CsSmMnSe3 (space group Cmcm), (021) facet, top layer a half-occupied layer of Sm, then Se; r2SCAN+rVV10; surface energy: 0.66 J/m²
spinel Y2ZnSe4, Se vacancy, optimal growth conditions for forming the defect; r2SCAN+rVV10 with HSE06 band edges (remark: further charges may be stable); formation energy with Fermi level in mid gap: 0.60 eV
CaCuAs (space group P6_3/mmc), O at the As position, optimal growth conditions for forming the defect; r2SCAN with HSE06 band edges (remark: further charges may be stable); formation energy with Fermi level at valence band top (charge +1): 3.86 eV; formation energy with Fermi level at valence band top (charge 0): 3.97 eV; formation energy with Fermi level at valence band top (charge -1): 4.06 eV
Bi2Se3 (space group C2/m), (40-1) surface, ending in Se over Bi, Se, Bi and Se, from the bulk band edges; HSE06 hybrid DFT; electron affinity: 4.49 eV
HgCdTe2 (space group P3m1), Te on Cd's site; r2SCAN+rVV10 with HSE06 band edges (remark: further charges may be stable); zero phonon line (electron capture at charge +1): 0.44 eV; relaxation energy (electron capture at charge +1): 0.41 eV; mean phonon energy (electron capture at charge +1): 12 meV; lower bound on the Huang Rhys factor (electron capture at charge +1): 33.4; classical barrier to nonradiative capture (electron capture at charge +1): 0.00 eV
La3SbS6 (space group Cmc2_1), Mg at the La position, Wyckoff 8b, (x, y, z) = (0.19, 0.4, 0.08); r2SCAN+rVV10 with HSE06 band edges (remark: further charges may be stable); unpaired electrons (charge 0): 1; unpaired electrons (charge -1): 0.00
Sr3Al2Bi4 (space group C2/c), (110) surface, ending in half a plane of Sr over Bi; r2SCAN+rVV10; calculated gap at face: 0.53 eV
ZnxSn1−xO (x = 0.75) (space group P6_3mc), random alloy; r2SCAN meta-GGA (remark: The cell didn't keep the structure that is given, since its atoms moved up to 1.8 Å from their sites, so its values are those of a distorted form); mixing energy: -8.0 meV/atom; interaction parameter: -0.086 eV per shared site; density: 5.99 g/cm³; volume above Vegard's law: -3.6 %
La3AgO6 (space group P2/m), Hf at the La position, Wyck. 2n, x/a = 0.39, y/b = 0.5, z/c = 0.23; HSE06 hybrid DFT (remark: further charges may be stable); transition level above valence band (+1/0): 1.62 eV; transition level below conduction band (+1/0): 0.84 eV
Y2FeCrO6 (space group P2_1/c), (10-1) facet, top layer 2 O, then O; r2SCAN+U; outer atoms move out from slab middle (O): -0.19 Å
Ga3O3(PO4) (space group R3m), (11-20) facet, top layer GaO, then O; r2SCAN meta-GGA; outer atoms move out from slab middle (O): 0.13 Å; outer atoms move out from slab middle (Ga): -0.39 Å
Sr2CoTaO6 (space group Fm-3m), F at the O position; r2SCAN with HSE06 band edges; transition level above valence band (+1/0): 2.86 eV; transition level below conduction band (+1/0): 1.12 eV
V3Fe (space group Pm-3n), neutral Fe vacancy, at the Fe-rich extreme; r2SCAN meta-GGA; unrelaxed formation energy: 3.50 eV; change of net moment: 0.7 μB
BaCrP2O7 (space group P-1), (011) surface, ending in O over O and Ba, from the bulk band edges; HSE06 hybrid DFT; ionization energy: 5.35 eV
YIr2Si2 (space group I4/mmm), neutral Y vacancy, Y-rich; r2SCAN meta-GGA; unrelaxed formation energy: 4.42 eV; change of net moment: 0.0 μB
BaPdGe3 (space group I4mm), neutral Ge vacancy, site 4b at 0 0.5 0.25, Ge-rich; r2SCAN meta-GGA; unrelaxed formation energy: 1.19 eV; change of net moment: 0.0 μB